{"formula": "ZrO₂ with an amorphous structure", "case": "reaction Zr-O + H2O → Zr-OH + H-O of one molecule with one Zr-O bond, before exposure to the molecule, at a single typical 2.05 Å bond, target Zr 7-fold coordinated by O, leaving O 3-fold by Zr at 98° and 140° to the bond", "xc": "r2SCAN+rVV10", "remark": "a learned potential made the glass", "Bader charge on the attacked Zr atom [e]": 2.67, "Bader charge q(O) of the leaving atom [e]": -1.34}